First-principles data

ZnBeSi2N4 (Pc)
functional: HSE
total magnetic moment per atom: 0.00 Bohr magnetons per atom

MnTaO4 (No. 65)
functional: r²SCAN
total magnetic moment per atom: 0.00 Bohr magnetons per atom

Mn2Ti3GeO12 (Cmm2)
functional: r2SCAN+U
total magnetic moment per atom: 0.00 Bohr magnetons per atom

PtSnSe3 (Pnma)
functional: r2SCAN+rVV10
total magnetic moment per atom: 0.00 Bohr magnetons per atom

SrAg2SiSe4 (Ama2)
functional: r²SCAN
total magnetic moment per atom: 0.00 Bohr magnetons per atom

K8Pd6SiSe12F6 (R-3m)
functional: HSE
total magnetic moment per atom: 0.00 Bohr magnetons per atom

Sc4CON2 (No. 123)
functional: r²SCAN
total magnetic moment per atom: 0.00 Bohr magnetons per atom

PbHfO4 (No. 18)
functional: HSE
total magnetic moment per atom: 0.00 Bohr magnetons per atom

Mg3HgPo4 (I-42m)
functional: r2SCAN+rVV10
total magnetic moment per atom: 0.00 Bohr magnetons per atom

W2SiAs (P-6m2)
functional: r²SCAN
total magnetic moment per atom: 0.00 Bohr magnetons per atom

MgAl4Ti5N10 (No. 156)
functional: r²SCAN
total magnetic moment per atom: 0.00 Bohr magnetons per atom

cobalt metagermanate (No. 15)
functional: r2SCAN+U
total magnetic moment per atom: 0.00 Bohr magnetons per atom

NiFeO3 (R-3)
functional: r²SCAN
total magnetic moment per atom: 0.40 Bohr magnetons per atom

gallium orthovanadate (No. 14)
functional: r²SCAN
total magnetic moment per atom: 0.00 Bohr magnetons per atom

Mg3MnO4 (No. 221)
functional: r2SCAN+U
total magnetic moment per atom: 0.00 Bohr magnetons per atom

SrCo2Al9 (No. 36)
functional: r²SCAN
total magnetic moment per atom: 0.00 Bohr magnetons per atom

aluminium trichloride (No. 167)
functional: r²SCAN
total magnetic moment per atom: 0.00 Bohr magnetons per atom

Cs5AgNi2Al2O10 (No. 42)
functional: r2SCAN+U
remark: the magnetic order is undecided
total magnetic moment per atom: 0.10 Bohr magnetons per atom

Na5Ca4(AsO4)4F (I-4)
functional: r²SCAN
total magnetic moment per atom: 0.00 Bohr magnetons per atom

NaLiY3Te2Se3 (No. 160)
functional: r2SCAN+rVV10
total magnetic moment per atom: 0.00 Bohr magnetons per atom

Re2SiP2 (No. 116)
functional: r²SCAN
total magnetic moment per atom: 0.00 Bohr magnetons per atom

HoNiO3 (P21/c)
functional: r2SCAN+U
remark: 4f moments left out
total magnetic moment per atom: 0.20 Bohr magnetons per atom

sodium auride (No. 225)
functional: r2SCANh
total magnetic moment per atom: 0.00 Bohr magnetons per atom

dimagnesium silicate (No. 36)
functional: r²SCAN
total magnetic moment per atom: 0.00 Bohr magnetons per atom